Calculations on a pair made of Sr at the Hf position and Sr at the Hf position in HfO₂ (Pca2₁) (charge -1, spin 1/2, about C1 symmetry, nucleus: Hf with 7 O at 2.04 to 2.22 Å, 2.1 Å from the atom with the most spin) with PBEsol on HSE06 geometries (remark: the electron may be partly the host's own) yield a spin density integrated over the atom's Voronoi cell of -0.008 electrons.